Simulation summary

## bare Si(100) in the p(2×2) buckled-dimer reconstruction, surface Si atom (bonded to 3 Si, and to Al of the adsorbate; 0.2 Å below the adsorbate-free surface's top heavy atom) beside reacted AlMe2(OiPr) (split into C4H10AlO (on Si) and CH3 (on Si)), adsorbate coverage of 0.85 per nm²
PBEsol ΔSCF on r2SCAN+rVV10 geometries results
remark: its lab check passed, but had no case like this; other products may be lower
Si 2p3/2 binding energy (referenced to the vacuum level of the adsorbate-free surface, calibrated to one measured line): 104.39 eV
XPS chemical shift of Si 2p3/2 from the substrate component: 0.05 eV

## (111)-oriented CoSi$_{2}$ with a bare surface ending in the atomic planes Si, Co, Si, surface Si atom (bonded to 3 Co and 2 Si, and to Cl and Mo of the adsorbate; 0.1 Å above the adsorbate-free surface's top heavy atom) beside reacted MoCl5 (split into Cl3Mo (on Co and Si), Cl (on Co and Si) and Cl (on Si)), adsorbate coverage of 0.91 per nm²
r2SCAN ΔSCF on r2SCAN+rVV10 geometries results
remark: its lab check passed, but had no case like this; other products may be lower
Si 2p3/2 binding energy (referenced to the Fermi level, calibrated to one measured line): 99.69 eV
XPS chemical shift of Si 2p3/2 from the substrate component: 0.30 eV
Si 2p3/2 initial-state shift vs. the substrate line: 0.23 eV
final-state contribution to the Si 2p3/2 core-level shift relative to the substrate peak: 0.07 eV